Relaxed structures from a DFT study of the etch step (*N)2(*NH)SiF + HF(g) → (*N)2SiF2···*NH2 (HF adding across the Si-N back bond (to *NH)) on amorphous Si3N4 with 4.3 F and 4.3 NH per nm²

They can include metastable forms, forms that only their symmetry keeps from distorting, and reference structures, such as a clean host or a free molecule. Many lattices were held, and may come from another functional. Learned potentials proposed many of the starting structures, and made any amorphous part.

A slab (6 F, 19 H, 41 N and 31 Si atoms), relaxed in r2SCAN+rVV10 with the first 39 atoms held:
97
Lattice="10.7284 0 0 0.5929 10.8538 0 0 0 22.5" pbc="T T F"
H 2.188 4.547 6
H 5.754 2.33 6.18
H 10.494 4.261 6.169
H 3.997 7.335 6.398
H 6.981 8.052 6.418
H 3.483 2.948 6.589
H 6.258 10.457 6.727
H 5.228 4.859 6.786
Si 1.007 4.577 6.898
H 1.956 8.568 7.009
H 10.335 1.802 7.179
N 3.734 6.919 7.282
Si 5.192 1.868 7.478
N 3.711 2.662 7.536
N 8.811 6.255 7.483
H 2.967 10.382 7.474
N 5.474 0.144 7.553
H 8.732 0.884 7.606
H 11.187 8.916 7.608
N 0.959 6.191 7.706
Si 7.428 7.49 7.714
N 8.138 0.096 7.828
Si 4.791 5.75 7.882
Si 2.231 7.385 7.867
N 10.335 8.554 8.019
N 1.193 3.546 8.275
Si 10.277 6.88 8.401
N 3.258 10.443 8.433
Si 10.619 2.415 8.501
N 6.178 6.616 8.522
Si 6.697 0.455 8.707
N 6.376 2.136 8.839
Si 2.889 3.427 8.774
Si 9.291 9.658 8.783
Si 8.696 4.95 8.914
N 7.897 8.588 8.904
N 9.094 3.269 8.985
N 3.942 4.813 9.137
N 2.371 7.853 9.543
Si 2.268 0.797 9.618
N 0.543 1.134 9.557
Si 3.485 9.261 9.636
Si 7.494 3.036 9.814
N 9.794 5.961 9.792
N 7.267 4.742 9.878
N 3.081 2.271 10.006
N 4.98 8.635 10.021
Si 6.638 8.919 10.037
Si 6.421 6.201 10.21
N 9.64 10.503 10.312
N 7.103 10.533 10.352
Si 3.926 5.096 10.827
N 3.43 10.564 10.809
Si 10.522 0.244 10.881
Si 1.959 7.071 11.109
N 7.054 7.582 11.072
N 5.01 6.291 11.238
N 2.299 5.338 11.281
N 7.79 2.468 11.418
Si 10.018 5.754 11.459
Si 8.424 10.31 11.525
Si 3.658 2.457 11.635
N 4.642 3.804 11.646
Si 4.694 7.943 11.636
N 0.965 9.674 11.613
N 11.103 7.049 11.748
N 10.498 4.11 11.825
N 3.032 7.997 12.142
N 4.75 1.271 12.215
N 10.473 1.352 12.241
Si 9.422 2.748 12.211
Si 1.428 4.246 12.343
Si 4.381 10.708 12.264
Si 10.644 8.564 12.442
N 8.967 8.844 12.367
Si 6.469 1.737 12.482
N 8.704 6.015 12.531
Si 7.924 7.507 12.507
N 2.203 2.708 12.577
H 4.996 4.09 12.554
N 5.266 9.274 12.61
N 7.326 0.337 12.884
Si 2.135 9.361 12.855
Si 1.267 1.387 13.181
H 8.635 5.403 13.335
N 2.927 10.848 13.306
H 5.654 9.167 13.538
F 6.332 2.767 13.689
F 8.997 3.015 13.729
H 7.763 0.181 13.788
F 1.396 4.932 13.785
F 7.029 7.559 13.83
N 0.865 8.8 13.876
H 0.951 8.142 14.639
F 0.73 1.726 14.653
H 9.787 1.004 15.127
F 9.032 0.491 15.321

A slab (6 F, 19 H, 41 N and 31 Si atoms), relaxed in r2SCAN+rVV10 with the first 39 atoms held:
97
Lattice="10.7284 0 0 0.5929 10.8538 0 0 0 22.5" pbc="T T F"
H 2.188 4.547 6
H 5.754 2.33 6.18
H 10.494 4.261 6.169
H 3.997 7.335 6.398
H 6.981 8.052 6.418
H 3.483 2.948 6.589
H 6.258 10.457 6.727
H 5.228 4.859 6.786
Si 1.007 4.577 6.898
H 1.956 8.568 7.009
H 10.335 1.802 7.179
N 3.734 6.919 7.282
Si 5.192 1.868 7.478
N 3.711 2.662 7.536
N 8.811 6.255 7.483
H 2.967 10.382 7.474
N 5.474 0.144 7.553
H 8.732 0.884 7.606
H 11.187 8.916 7.608
N 0.959 6.191 7.706
Si 7.428 7.49 7.714
N 8.138 0.096 7.828
Si 4.791 5.75 7.882
Si 2.231 7.385 7.867
N 10.335 8.554 8.019
N 1.193 3.546 8.275
Si 10.277 6.88 8.401
N 3.258 10.443 8.433
Si 10.619 2.415 8.501
N 6.178 6.616 8.522
Si 6.697 0.455 8.707
N 6.376 2.136 8.839
Si 2.889 3.427 8.774
Si 9.291 9.658 8.783
Si 8.696 4.95 8.914
N 7.897 8.588 8.904
N 9.094 3.269 8.985
N 3.942 4.813 9.137
N 2.371 7.853 9.543
Si 2.267 0.796 9.619
N 0.541 1.139 9.563
Si 3.484 9.262 9.637
Si 7.498 3.036 9.81
N 9.795 5.959 9.791
N 7.266 4.739 9.876
N 3.086 2.267 9.999
N 4.978 8.63 10.024
Si 6.636 8.906 10.04
Si 6.42 6.197 10.211
N 9.634 10.517 10.316
N 7.094 10.524 10.363
Si 3.928 5.095 10.828
N 3.429 10.564 10.809
Si 10.521 0.252 10.889
Si 1.956 7.07 11.109
N 7.07 7.569 11.062
N 5.009 6.292 11.24
N 2.3 5.338 11.28
N 7.797 2.469 11.416
Si 10.019 5.755 11.459
Si 8.415 10.306 11.518
Si 3.658 2.451 11.627
N 4.646 3.8 11.644
Si 4.679 7.943 11.64
N 0.959 9.675 11.608
N 11.099 7.053 11.744
N 10.504 4.113 11.826
N 3.019 7.995 12.146
N 4.758 1.264 12.2
Si 9.434 2.761 12.216
N 10.463 1.352 12.256
Si 1.437 4.243 12.344
Si 4.38 10.698 12.27
Si 10.636 8.565 12.436
N 8.954 8.851 12.37
Si 6.455 1.771 12.457
N 8.709 6.014 12.533
Si 7.914 7.5 12.511
N 2.206 2.702 12.559
H 4.972 4.091 12.562
N 5.267 9.261 12.608
N 7.315 0.351 12.919
Si 2.125 9.365 12.859
Si 1.271 1.394 13.21
H 8.659 5.418 13.35
N 2.926 10.844 13.305
H 8.062 0.499 13.599
H 5.535 9.157 13.586
F 6.329 2.787 13.673
F 8.976 3.017 13.724
F 1.405 4.931 13.783
F 7.015 7.528 13.823
N 0.848 8.805 13.874
H 7 10.504 14.16
H 0.934 8.156 14.643
F 0.783 1.782 14.661
F 6.45 10.267 14.912

A slab (6 F, 19 H, 41 N and 31 Si atoms), relaxed in r2SCAN+rVV10 with the first 39 atoms held:
97
Lattice="10.7284 0 0 0.5929 10.8538 0 0 0 22.5" pbc="T T F"
H 2.188 4.547 6
H 5.754 2.33 6.18
H 10.494 4.261 6.169
H 3.997 7.335 6.398
H 6.981 8.052 6.418
H 3.483 2.948 6.589
H 6.258 10.457 6.727
H 5.228 4.859 6.786
Si 1.007 4.577 6.898
H 1.956 8.568 7.009
H 10.335 1.802 7.179
N 3.734 6.919 7.282
Si 5.192 1.868 7.478
N 3.711 2.662 7.536
N 8.811 6.255 7.483
H 2.967 10.382 7.474
N 5.474 0.144 7.553
H 8.732 0.884 7.606
H 11.187 8.916 7.608
N 0.959 6.191 7.706
Si 7.428 7.49 7.714
N 8.138 0.096 7.828
Si 4.791 5.75 7.882
Si 2.231 7.385 7.867
N 10.335 8.554 8.019
N 1.193 3.546 8.275
Si 10.277 6.88 8.401
N 3.258 10.443 8.433
Si 10.619 2.415 8.501
N 6.178 6.616 8.522
Si 6.697 0.455 8.707
N 6.376 2.136 8.839
Si 2.889 3.427 8.774
Si 9.291 9.658 8.783
Si 8.696 4.95 8.914
N 7.897 8.588 8.904
N 9.094 3.269 8.985
N 3.942 4.813 9.137
N 2.371 7.853 9.543
Si 2.264 0.801 9.615
N 0.541 1.138 9.559
Si 3.479 9.262 9.638
Si 7.495 3.032 9.816
N 9.794 5.961 9.792
N 7.268 4.738 9.882
N 3.085 2.268 10.001
N 4.98 8.649 10.032
Si 6.641 8.916 10.038
Si 6.42 6.198 10.211
N 7.105 10.531 10.346
N 9.643 10.511 10.314
Si 3.923 5.098 10.827
N 3.411 10.567 10.815
Si 10.524 0.254 10.89
Si 1.953 7.069 11.11
N 7.057 7.578 11.068
N 5.007 6.294 11.235
N 2.294 5.339 11.277
N 7.789 2.446 11.417
Si 10.015 5.754 11.461
Si 8.426 10.328 11.521
Si 3.658 2.457 11.63
N 4.641 3.806 11.643
Si 4.691 7.944 11.638
N 0.961 9.681 11.62
N 11.095 7.058 11.745
N 10.495 4.109 11.826
N 3.027 7.994 12.143
N 4.751 1.268 12.21
Si 9.421 2.745 12.232
Si 4.394 10.702 12.244
N 10.48 1.358 12.251
Si 1.427 4.243 12.34
Si 10.633 8.569 12.445
N 8.951 8.857 12.376
Si 6.469 1.749 12.49
N 8.703 6.021 12.533
Si 7.914 7.509 12.511
N 2.206 2.705 12.562
H 4.987 4.091 12.554
N 5.275 9.268 12.62
N 7.383 0.387 12.893
Si 2.129 9.351 12.853
Si 1.262 1.404 13.203
H 8.636 5.409 13.337
N 2.939 10.838 13.326
H 5.436 9.143 13.618
F 6.306 2.792 13.68
F 8.977 3.043 13.732
F 1.402 4.933 13.779
F 7.023 7.553 13.833
H 7.946 10.746 13.773
N 0.862 8.792 13.879
H 0.958 8.121 14.629
F 0.808 1.76 14.672
H 3.796 10.578 14.815
F 4.51 10.257 15.366
